Electrons in half-Heusler TaCoSn (F-43m) was studied in r2SCAN + spin-orbit coupling (remark: The undoped crystal's own electrons and holes change the coefficient by 10 μV/K or more up to 10¹⁸ per cm³ at 900 K, and the second set's often at heavier doping and lower temperature too. Those values hang on the gap, and on giving electrons and holes the same relaxation time. HSE06 gives these bands a gap of 1.44 eV), where its peak thermoelectric power factor per relaxation time at 300 K equals 14 ×10¹⁰ W/(m K² s), its peak thermoelectric power factor per relaxation time at 600 K equals 40 ×10¹⁰ W/(m K² s) and its peak thermoelectric power factor per relaxation time at 900 K equals 70 ×10¹⁰ W/(m K² s).

P-type carriers in LaGaOSe₂ (Pca2₁) was studied in r2SCAN + spin-orbit coupling, where its maximum power factor divided by relaxation time at 300 K with a Seebeck coefficient magnitude of at least 100 μV/K equals 2.8 ×10¹⁰ W/(m K² s) and its maximum power factor divided by relaxation time at 600 K with a Seebeck coefficient magnitude of at least 100 μV/K equals 11 ×10¹⁰ W/(m K² s).

Within r2SCAN + spin-orbit coupling, electrons as charge carriers in Na₂Ba₂B₁₀O₁₇(OH)₂ (C2) is found to have a peak thermoelectric power factor per relaxation time at 300 K of 3.3 ×10¹⁰ W/(m K² s), a peak thermoelectric power factor per relaxation time at 600 K of 8.8 ×10¹⁰ W/(m K² s) and a peak thermoelectric power factor per relaxation time at 900 K of 14 ×10¹⁰ W/(m K² s).

Holes in Sr4SnS5 (I4) was studied in r2SCAN + spin-orbit coupling, where its peak thermoelectric power factor per relaxation time at 300 K equals 26 ×10¹⁰ W/(m K² s), its peak thermoelectric power factor per relaxation time at 600 K equals 35 ×10¹⁰ W/(m K² s) and its peak thermoelectric power factor per relaxation time at 900 K equals 37 ×10¹⁰ W/(m K² s).

Electrons as charge carriers in Cu₂CdSnTe₃S (Cm) was studied in r2SCAN + spin-orbit coupling (remark: The undoped crystal's own electrons and holes change the coefficient by 10 μV/K or more up to 10¹⁸ per cm³ at 300 K, up to 10¹⁹ at 600 K and up to 10¹⁹ at 900 K, and the second set's often at heavier doping and lower temperature too. Those values hang on the gap, and on giving electrons and holes the same relaxation time. r2SCAN usually makes a gap too narrow. HSE06 gives these bands a gap of 0.62 eV), where its maximum power factor divided by relaxation time at 600 K with a Seebeck coefficient magnitude of at least 100 μV/K equals 8.6 ×10¹⁰ W/(m K² s).

Electrons as charge carriers in CoSc₇Cl₁₂ (R3̄) was studied in r2SCAN + spin-orbit coupling (remark: The undoped crystal's own electrons and holes change the coefficient by 10 μV/K or more up to 10²⁰ per cm³ at 300 K, up to 10²¹ at 600 K and up to 10²¹ at 900 K, and the second set's often at heavier doping and lower temperature too. Those values, of which some even have their sign reversed, hang on the gap, and on giving electrons and holes the same relaxation time. r2SCAN usually makes a gap too narrow. HSE06 gives these bands a gap of 0.65 eV; The electrons are so heavy that they may hop rather than move in bands, which the calculation assumes), where its peak thermoelectric power factor per relaxation time at 300 K equals 2.3 ×10¹⁰ W/(m K² s) and its peak thermoelectric power factor per relaxation time at 600 K equals 0.18 ×10¹⁰ W/(m K² s).

Within HSE06 + spin-orbit coupling, electrons in HfZr3O8 (I-42m) is found to have a maximum power factor divided by relaxation time at 300 K with a Seebeck coefficient magnitude of at least 100 μV/K of 4.4 ×10¹⁰ W/(m K² s).

Holes in Li3PrBi2 (P-3m1) was studied in r2SCAN + spin-orbit coupling (remark: The undoped crystal's own electrons and holes change the coefficient by 10 μV/K or more up to 10²⁰ per cm³ at 300 K, up to 10²⁰ at 600 K and up to 10²⁰ at 900 K, and the second set's often at heavier doping and lower temperature too. Those values, of which some even have their sign reversed, hang on the overlap, and on giving electrons and holes the same relaxation time. r2SCAN can close a real gap. In the DFT code and without spin-orbit coupling, HSE06 gives these bands no gap), where its peak thermoelectric power factor per relaxation time at 300 K equals 2.2 ×10¹⁰ W/(m K² s), its peak thermoelectric power factor per relaxation time at 600 K equals 8.8 ×10¹⁰ W/(m K² s) and its peak thermoelectric power factor per relaxation time at 900 K equals 19 ×10¹⁰ W/(m K² s).

P-type carriers in BaCuSb (P6₃/mmc) was studied in HSE06 + spin-orbit coupling, where its peak thermoelectric power factor per relaxation time at 300 K equals 1.8 ×10¹⁰ W/(m K² s), its peak thermoelectric power factor per relaxation time at 600 K equals 6.7 ×10¹⁰ W/(m K² s) and its peak thermoelectric power factor per relaxation time at 900 K equals 13 ×10¹⁰ W/(m K² s).

Within r2SCAN + spin-orbit coupling, electrons as charge carriers in Cu₂GaBS₄ (I4̄) is found to have a peak thermoelectric power factor per relaxation time at 300 K of 14 ×10¹⁰ W/(m K² s), a peak thermoelectric power factor per relaxation time at 600 K of 41 ×10¹⁰ W/(m K² s) and a peak thermoelectric power factor per relaxation time at 900 K of 65 ×10¹⁰ W/(m K² s).

Within HSE06 + spin-orbit coupling, electrons as charge carriers in Ca₂ZrSnO₆ (R3) is found to have a peak thermoelectric power factor per relaxation time at 300 K of 12 ×10¹⁰ W/(m K² s), a peak thermoelectric power factor per relaxation time at 600 K of 32 ×10¹⁰ W/(m K² s) and a peak thermoelectric power factor per relaxation time at 900 K of 50 ×10¹⁰ W/(m K² s).

Within r2SCAN + spin-orbit coupling, electrons as charge carriers in Li₂B₆O₉F₂ (Cc) is found to have a peak thermoelectric power factor per relaxation time at 300 K of 3.4 ×10¹⁰ W/(m K² s), a peak thermoelectric power factor per relaxation time at 600 K of 9.7 ×10¹⁰ W/(m K² s) and a peak thermoelectric power factor per relaxation time at 900 K of 16 ×10¹⁰ W/(m K² s).

Within r2SCAN + spin-orbit coupling, electrons as charge carriers in TaO₂ (I4₁/a) (remark: The undoped crystal's own electrons and holes change the coefficient by 10 μV/K or more up to 10¹⁹ per cm³ at 600 K and up to 10²⁰ at 900 K, and the second set's often at heavier doping and lower temperature too. Those values hang on the gap, and on giving electrons and holes the same relaxation time. r2SCAN usually makes a gap too narrow. HSE06 gives these bands a gap of 1.07 eV) is found to have a maximum power factor divided by relaxation time at 300 K with a Seebeck coefficient magnitude of at least 100 μV/K of 8.6 ×10¹⁰ W/(m K² s).

Electrons as charge carriers in spinel ZnIn₂O₄ (Fd3̄m) was studied in r2SCAN + spin-orbit coupling, where its peak thermoelectric power factor per relaxation time at 300 K equals 1.9 ×10¹⁰ W/(m K² s), its peak thermoelectric power factor per relaxation time at 600 K equals 5.3 ×10¹⁰ W/(m K² s) and its peak thermoelectric power factor per relaxation time at 900 K equals 9.5 ×10¹⁰ W/(m K² s).

Within r2SCAN + spin-orbit coupling, electrons in Sr2ZnN2 (I4/mmm) (remark: The undoped crystal's own electrons and holes change the coefficient by 10 μV/K or more up to 10¹⁸ per cm³ at 900 K, and the second set's often at heavier doping and lower temperature too. Those values hang on the gap, and on giving electrons and holes the same relaxation time. r2SCAN usually makes a gap too narrow. HSE06 gives these bands a gap of 1.64 eV) is found to have a maximum power factor divided by relaxation time at 300 K with a Seebeck coefficient magnitude of at least 100 μV/K of 16 ×10¹⁰ W/(m K² s).

Electrons as charge carriers in SrV₂O₆ (P3̄1m) was studied in HSE06 + spin-orbit coupling, where its peak thermoelectric power factor per relaxation time at 300 K equals 22 ×10¹⁰ W/(m K² s), its peak thermoelectric power factor per relaxation time at 600 K equals 42 ×10¹⁰ W/(m K² s) and its peak thermoelectric power factor per relaxation time at 900 K equals 57 ×10¹⁰ W/(m K² s).